DFT results

1. ZrV₁₇B₃₆(0001) surface in No. 191: DFT (PBEsol) surface energy 3.31 J/m²